Relaxed structures from a DFT study of EtSH adsorbed on fluorinated hexagonal La2O3(0001), with 15.0 F per nm²

They can include metastable forms and reference structures, such as a clean host or a free molecule. Learned potentials proposed many of the starting structures, and made any amorphous part.

A slab (C2F18H6La36O45S), relaxed in r2SCAN+rVV10 with the first 45 atoms held:
108
Lattice="11.7859 0 0 -5.893 10.2069 0 0 0 32" pbc="T T F"
O 1.963 1.134 5
O 5.891 1.134 5
O 9.82 1.134 5
O -0.001 4.536 5
O 3.927 4.536 5
O 7.856 4.536 5
O -1.966 7.938 5
O 1.963 7.938 5
O 5.891 7.938 5
La -0.001 2.267 5.603
La 3.928 2.267 5.603
La 7.856 2.267 5.603
La -1.965 5.67 5.603
La 1.963 5.67 5.603
La 5.892 5.67 5.603
La -3.93 9.072 5.603
La -0.001 9.072 5.603
La 3.928 9.072 5.603
O 3.926 0 7.106
O 7.855 0 7.106
O 11.784 0 7.106
O 1.962 3.402 7.106
O 5.891 3.402 7.106
O 9.82 3.402 7.106
O -0.002 6.805 7.106
O 3.926 6.805 7.106
O 7.855 6.805 7.106
La 1.96 1.131 8.585
La 5.888 1.131 8.585
La 9.817 1.131 8.585
La -0.005 4.533 8.585
La 3.924 4.533 8.585
La 7.853 4.533 8.585
La -1.969 7.936 8.585
La 1.96 7.936 8.585
La 5.888 7.936 8.585
O -0.004 2.265 9.241
O 3.924 2.265 9.241
O 7.853 2.265 9.241
O -1.968 5.668 9.241
O 1.96 5.668 9.241
O 5.889 5.668 9.241
O -3.933 9.07 9.241
O -0.004 9.07 9.241
O 3.924 9.07 9.241
O 2.004 1.103 10.956
O -2.031 7.899 10.976
O 5.873 7.995 10.975
O 9.707 1.04 11.114
O 5.891 1.28 11.12
O 3.964 4.524 11.147
O 7.943 4.479 11.145
O -0.014 4.566 11.119
O 1.983 7.909 11.132
La 0.023 2.176 11.748
La 7.881 2.249 11.74
La 3.817 2.257 11.67
La 1.966 5.636 11.742
La -1.914 5.743 11.722
La 5.973 5.787 11.715
La 3.939 8.984 11.698
La -3.931 9.087 11.73
La -0.099 9.099 11.746
O 1.75 3.009 13.18
O -0.299 7.219 13.219
O 4.462 6.73 13.261
O -4.071 7.23 13.373
O -2.138 10.014 13.372
O -5.591 10.2 13.395
O -1.295 2.853 13.548
O 1.178 9.943 13.531
F 6.198 4.34 13.662
F 4.324 2.544 14.074
O 1.933 5.698 14.141
F -2.122 5.343 14.227
F 3.66 9.197 14.167
F 7.841 2.399 14.3
La 2.177 1.194 14.759
La 0.159 4.287 14.832
La -2.077 7.81 14.764
La 1.604 7.894 14.841
La 5.841 8.127 14.776
La 3.979 4.913 14.884
La 5.927 1.007 15.117
La 9.951 1.207 15.112
La 7.807 4.549 15.582
F -3.915 9.146 15.635
F 0.237 2.088 15.863
F 2.334 3.58 15.925
F 5.925 5.97 15.899
F -0.136 6.399 15.917
F -0.268 8.995 15.89
F 3.545 7.049 15.983
F 7.956 0.394 16.217
F 5.921 3.234 16.177
F 3.91 0.912 16.283
F 9.693 3.348 16.281
F 5.181 9.757 16.318
F -3.234 6.564 16.396
H 6.88 7.198 18.069
H 5.376 5.136 18.202
S 7.638 4.493 18.724
H 7.128 3.253 18.821
C 6.072 5.412 18.992
C 6.363 6.902 18.981
H 5.426 7.458 19.038
H 6.987 7.188 19.828
H 5.665 5.092 19.951

A slab (C2F18H6La36O45S), relaxed in r2SCAN+rVV10 with the first 45 atoms held:
108
Lattice="11.7859 0 0 -5.893 10.2069 0 0 0 32" pbc="T T F"
O 1.963 1.134 5
O 5.891 1.134 5
O 9.82 1.134 5
O -0.001 4.536 5
O 3.927 4.536 5
O 7.856 4.536 5
O -1.966 7.938 5
O 1.963 7.938 5
O 5.891 7.938 5
La -0.001 2.267 5.603
La 3.928 2.267 5.603
La 7.856 2.267 5.603
La -1.965 5.67 5.603
La 1.963 5.67 5.603
La 5.892 5.67 5.603
La -3.93 9.072 5.603
La -0.001 9.072 5.603
La 3.928 9.072 5.603
O 3.926 0 7.106
O 7.855 0 7.106
O 11.784 0 7.106
O 1.962 3.402 7.106
O 5.891 3.402 7.106
O 9.82 3.402 7.106
O -0.002 6.805 7.106
O 3.926 6.805 7.106
O 7.855 6.805 7.106
La 1.96 1.131 8.585
La 5.888 1.131 8.585
La 9.817 1.131 8.585
La -0.005 4.533 8.585
La 3.924 4.533 8.585
La 7.853 4.533 8.585
La -1.969 7.936 8.585
La 1.96 7.936 8.585
La 5.888 7.936 8.585
O -0.004 2.265 9.241
O 3.924 2.265 9.241
O 7.853 2.265 9.241
O -1.968 5.668 9.241
O 1.96 5.668 9.241
O 5.889 5.668 9.241
O -3.933 9.07 9.241
O -0.004 9.07 9.241
O 3.924 9.07 9.241
O 2.005 1.104 10.956
O -2.033 7.898 10.975
O 5.873 7.995 10.976
O 9.707 1.04 11.114
O 5.891 1.279 11.119
O 3.965 4.525 11.146
O 7.942 4.478 11.145
O -0.014 4.567 11.119
O 1.982 7.907 11.131
La 0.023 2.177 11.748
La 7.881 2.248 11.739
La 3.818 2.257 11.671
La 1.966 5.635 11.744
La -1.914 5.743 11.724
La 5.973 5.786 11.715
La 3.938 8.983 11.696
La -3.931 9.089 11.729
La -0.101 9.098 11.746
O 1.75 3.015 13.178
O -0.306 7.218 13.221
O 4.464 6.729 13.261
O -4.07 7.233 13.373
O -2.135 10.019 13.372
O -5.591 10.204 13.394
O -1.296 2.856 13.545
O 1.177 9.941 13.526
F 6.2 4.345 13.668
F 4.324 2.551 14.076
O 1.933 5.704 14.144
F -2.127 5.344 14.233
F 3.662 9.198 14.161
F 7.842 2.395 14.3
La 2.179 1.199 14.758
La 0.159 4.291 14.831
La -2.081 7.808 14.769
La 1.603 7.902 14.845
La 5.843 8.129 14.771
La 3.978 4.922 14.89
La 5.925 1.005 15.113
La 9.953 1.207 15.108
La 7.805 4.546 15.585
F -3.914 9.152 15.631
F 0.237 2.091 15.86
F 2.333 3.585 15.927
F 5.927 5.975 15.903
F -0.14 6.401 15.92
F -0.275 8.995 15.891
F 3.546 7.06 15.983
F 7.958 0.359 16.198
F 5.937 3.221 16.176
F 3.909 0.918 16.284
F 9.694 3.345 16.278
F 5.184 9.759 16.314
F -3.252 6.568 16.408
H 4.949 4.627 17.945
H 6.548 6.611 18.294
S 7.775 4.653 18.727
C 5.026 5.179 18.881
H 4.25 5.946 18.905
C 6.393 5.818 19.026
H 7.149 3.539 19.145
H 4.834 4.474 19.692
H 6.531 6.243 20.02

A slab (C2F18H6La36O45S), relaxed in r2SCAN+rVV10 with the first 45 atoms held:
108
Lattice="11.7859 0 0 -5.893 10.2069 0 0 0 32" pbc="T T F"
O 1.963 1.134 5
O 5.891 1.134 5
O 9.82 1.134 5
O -0.001 4.536 5
O 3.927 4.536 5
O 7.856 4.536 5
O -1.966 7.938 5
O 1.963 7.938 5
O 5.891 7.938 5
La -0.001 2.267 5.603
La 3.928 2.267 5.603
La 7.856 2.267 5.603
La -1.965 5.67 5.603
La 1.963 5.67 5.603
La 5.892 5.67 5.603
La -3.93 9.072 5.603
La -0.001 9.072 5.603
La 3.928 9.072 5.603
O 3.926 0 7.106
O 7.855 0 7.106
O 11.784 0 7.106
O 1.962 3.402 7.106
O 5.891 3.402 7.106
O 9.82 3.402 7.106
O -0.002 6.805 7.106
O 3.926 6.805 7.106
O 7.855 6.805 7.106
La 1.96 1.131 8.585
La 5.888 1.131 8.585
La 9.817 1.131 8.585
La -0.005 4.533 8.585
La 3.924 4.533 8.585
La 7.853 4.533 8.585
La -1.969 7.936 8.585
La 1.96 7.936 8.585
La 5.888 7.936 8.585
O -0.004 2.265 9.241
O 3.924 2.265 9.241
O 7.853 2.265 9.241
O -1.968 5.668 9.241
O 1.96 5.668 9.241
O 5.889 5.668 9.241
O -3.933 9.07 9.241
O -0.004 9.07 9.241
O 3.924 9.07 9.241
O 2.006 1.101 10.956
O -2.034 7.898 10.978
O 5.875 7.996 10.975
O 9.707 1.038 11.112
O 5.889 1.279 11.12
O 3.965 4.524 11.143
O 7.941 4.481 11.146
O -0.011 4.569 11.118
O 1.981 7.908 11.132
La 0.023 2.176 11.743
La 7.882 2.25 11.736
La 3.816 2.257 11.671
La 1.971 5.636 11.742
La -1.913 5.74 11.723
La 5.969 5.788 11.717
La 3.94 8.982 11.697
La -3.932 9.087 11.735
La -0.101 9.099 11.745
O 1.74 3.01 13.179
O -0.301 7.222 13.227
O 4.462 6.734 13.261
O 0.294 0.002 13.393
O -4.072 7.231 13.389
O -2.135 10.024 13.375
O -1.31 2.867 13.526
O 1.179 9.948 13.524
F 6.181 4.345 13.665
F 4.31 2.554 14.077
O 1.938 5.7 14.142
F -2.123 5.347 14.227
F 3.656 9.199 14.161
F 7.831 2.407 14.291
La 2.172 1.199 14.762
La 0.158 4.295 14.816
La -2.082 7.806 14.777
La 1.6 7.898 14.836
La 5.831 8.133 14.787
La 3.98 4.922 14.908
La 5.917 1.01 15.101
La 9.945 1.216 15.081
La 7.794 4.561 15.573
F -3.917 9.147 15.634
F 0.225 2.101 15.848
F 2.325 3.582 15.925
F 5.927 5.984 15.909
F -0.13 6.399 15.924
F -0.268 9 15.889
F 3.545 7.07 15.972
F 7.954 0.405 16.21
F 5.919 3.23 16.169
F 3.908 0.918 16.285
F 9.684 3.344 16.278
F 5.176 9.786 16.305
F -3.19 6.535 16.427
H 8.024 2.068 18.055
H 6.428 2.346 18.744
S 7.606 4.364 18.675
H 8.94 4.468 18.818
C 7.492 2.551 18.875
C 7.995 2.067 20.22
H 7.863 0.986 20.295
H 9.057 2.284 20.342
H 7.454 2.542 21.039
